Within r2SCAN+rVV10, Bi2Cu2InO4Se2 (space group I4/mmm, No. 139) is found to have a 4p orbital population per Se atom (occupied states) of 4.8 and an occupied Se 4p band center relative to the Fermi level of -3.36 eV.
CoNi9Ga2 (space group P4/mmm) was studied in r²SCAN, where its 3d orbital population per Co atom (occupied states) equals 7.7, its occupied Co 3d band center relative to the Fermi level equals -3.02 eV, its 3d orbital population per Ni atom (occupied states) equals 8.8, its occupied Ni 3d band center relative to the Fermi level equals -2.19 eV, its 4s orbital population per Ga atom (occupied states) equals 1.3 and its occupied Ga 4s band center relative to the Fermi level equals -7.58 eV.
Nb2Rh2InBi (space group I-42d) was studied in r²SCAN, where its shear modulus μ equals 58.8 GPa, its Young's modulus equals 157 GPa, its Poisson's ratio (μ) equals 0.33, its calculated density equals 9.85 g/cm^3, its inverse volume compressibility equals 157 GPa and its A^U equals 0.00.
Within r2SCAN+rVV10, La6As3TeS2 (space group C2/m, No. 12) is found to have a volume per atom of 28.8 A^3/atom.
YCuZnIn (space group F-43m, No. 216) was studied in r²SCAN, where its ⟨q_Bader⟩(Y) equals 1.52 e, its ⟨q_Bader⟩(Cu) equals -0.72 e, its ⟨q_Bader⟩(Zn) equals -0.54 e and its ⟨q_Bader⟩(In) equals -0.26 e.
NaAl2WO6 (space group C2/c, No. 15) was studied in r2SCAN+U, where its E_form equals -2.73 eV per atom.
Within r²SCAN, Ag5Al4 (space group C2/m, No. 12) is found to have a volume-specific absorption cross-section σ_abs/V of a small sphere in H₂O (400–700 nm) of 12 μm²/μm³ and a volume-specific absorption cross-section σ_abs/V of a small sphere in H₂O (700–1350 nm) of 3.2 μm²/μm³.
Within r2SCAN+rVV10, SrU2S6 (space group P-31m, No. 162) is found to have a ⟨q_Bader⟩(Sr) of 1.61 e, a ⟨q_Bader⟩(U) of 2.20 e and a ⟨q_Bader⟩(S) of -1.00 e.
C24H32N8O6S2 (space group P-1, No. 2) was studied in r2SCAN+rVV10, where its electron DOS mass m_de equals 10 m0, its effective density of states for electrons at T = 300 K equals 8.3e+20 cm⁻³, its energy offset of the second conduction band from the first equals 0.03 eV, its valence-band hole effective mass equals 11 m0, its hole DOS mass m_dh equals 8.6 m0 and its effective density of states in the valence band at 300 K equals 6.3e+20 cm⁻³.
Within r2SCAN+rVV10, CuMnInSe3 (space group Cm, No. 8) is found to have an energy separation to the next valence band of the same spin of 0.09 eV.
Na2FeGeCl6 (space group P1) was studied in r2SCAN+U, where its electron DOS mass m_de equals 6.4 m0, its effective density of states for electrons at T = 300 K equals 4.1e+20 cm⁻³, its energy separation to the next conduction band of the same spin equals 0.03 eV, its valence-band hole effective mass equals 5.5 m0, its hole DOS mass m_dh equals 5.8 m0 and its effective density of states in the valence band at 300 K equals 3.5e+20 cm⁻³.
Within r²SCAN, Sr2MgGa4Ge3 (space group P-4m2) is found to have a nearest-neighbour bond length d(Ga–Ge) of 2.64 Å, a nearest-neighbour bond length d(Mg–Ga) of 2.74 Å and a nearest-neighbour bond length d(Sr–Ga) of 3.41 Å.
C14H10N2NiO4S4 (space group P-1) was studied in r2SCAN+rVV10, where its 2p orbital population per N atom (occupied states) equals 3.0, its DOS-weighted average of E − E_VBM over occupied N 2p states equals -7.48 eV, its 1s orbital population per H atom (occupied states) equals 0.6, its DOS-weighted average of E − E_VBM over occupied H 1s states equals -7.53 eV, its 3d orbital population per Ni atom (occupied states) equals 8.8 and its DOS-weighted average of E − E_VBM over occupied Ni 3d states equals -1.11 eV.
CrMo2S4 (space group C2/c, No. 15) was studied in r²SCAN, where its 3d orbital population per Cr atom (occupied states) equals 4.8, its occupied Cr 3d band center relative to the Fermi level equals -2.64 eV, its 4d orbital population per Mo atom (occupied states) equals 5.2, its occupied Mo 4d band center relative to the Fermi level equals -3.52 eV, its 3p orbital population per S atom (occupied states) equals 4.5 and its occupied S 3p band center relative to the Fermi level equals -4.83 eV.
Within r²SCAN, Mn2Ni3As (space group R-3m, No. 166) is found to have a volume-specific absorption cross-section σ_abs/V of a small sphere in H₂O (400–700 nm) of 17 μm²/μm³ and a volume-specific absorption cross-section σ_abs/V of a small sphere in H₂O (700–1350 nm) of 4.6 μm²/μm³.
GdTa4O12 (space group Pm, No. 6) was studied in r²SCAN, where its 2p orbital population per O atom (occupied states) equals 4.9 and its DOS-weighted average of E − E_VBM over occupied O 2p states equals -2.45 eV.